cubic La$_{2}$AuGe (#225), with the lattice vectors of La$_{2}$ZnGe / PBEsol / density of states within about 0.2 eV of the Fermi level: 1.164 states/eV per atom / mean Fermi velocity: 2.568 10⁵ m/s / Drude plasma energy (mean over directions): 3.724 eV / resistivity times mean free path, ρλ (mean over directions): 12.82 10⁻¹⁶ Ω m²
monoclinic CaSn$_{2}$O$_{5}$ (#15) / MS1 / electron effective mass: 0.31 m_e
orthorhombic BeCd$_{2}$S$_{2}$Se (#44) / PBEsol / formation energy: -0.65 eV/atom
B2 NiAl (Pm-3m), +1.5% shear strain between [110] and [001] / WC / density of states within about 0.2 eV of the Fermi level: 0.414 states/eV per atom / mean Fermi velocity: 7.002 10⁵ m/s
orthorhombic YLu$_{3}$Zr$_{2}$P$_{6}$ (#38), -1.5% biaxial strain parallel to (010) / PET-OMAD-S (machine-learned potential) (remark: without LO-TO splitting) / highest zone-center phonon: 367 cm-1
Ti4MoCo3 (P4/mmm) / PET-OMat-S (machine-learned potential) / elastic constant C44: 47.60 GPa / Poisson's ratio (Hill average): 0.353 / longitudinal speed of sound in a polycrystal: 5.763 km/s / transverse speed of sound in a polycrystal: 2.746 km/s / elastic Debye temperature: 382.9 K
orthorhombic ordered InP$_{0.25}$As$_{0.5}$Sb$_{0.25}$ (#25) / HISS+SOC / calculated smallest direct gap: 0.451 eV
tetragonal Ti$_{3}$Ru$_{2}$Zn (#123) / PET-OMAD-S (machine-learned potential) (remark: without LO-TO splitting) / highest zone-center phonon: 327 cm-1
cubic HfPtSi (#216), under uniaxial strain of +2% in the [001] direction / PET-MAD-S 1.6 (machine-learned potential) / energy relative to the unstrained cell: 3.230 meV/atom / uniaxial stress, positive in tension: 2.788 GPa
tetragonal ZrCoGe$_{2}$ (#129) / PBEsol / resistivity at 300 K: 21.3 μΩ cm
tetragonal MoCu$_{3}$ (#123) / PBEsol / resistivity at 300 K: 8.8 μΩ cm
monoclinic YAgSSe (#4) / PET-MAD-S 1.6 (machine-learned potential) / formation energy: -1.52 eV/atom
tetragonal LaScAs (#129) / PBEsol / resistivity times mean free path, ρλ (in the basal plane): 12.76 10⁻¹⁶ Ω m² / resistivity times mean free path, ρλ (along c): 29.46 10⁻¹⁶ Ω m² / Poisson's ratio (Hill average): 0.308 / longitudinal speed of sound in a polycrystal: 4.330 km/s / transverse speed of sound in a polycrystal: 2.281 km/s / elastic Debye temperature: 263.5 K
orthorhombic InGa$_{2}$N$_{3}$ (#44), under 7.5 GPa / HSE06 / calculated smallest direct gap: 2.115 eV
monoclinic Ag$_{2}$HgSnSTe$_{3}$ (#8) / HSE06 / calculated smallest direct gap: 0.429 eV
hexagonal Sc$_{3}$Co (#194), with the lattice vectors of Sc$_{3}$Sn / r2SCAN / mean distance to the nearest neighbour: 3.079 Å / mean distance from the Co site to its 12 nearest neighbours: 3.160 Å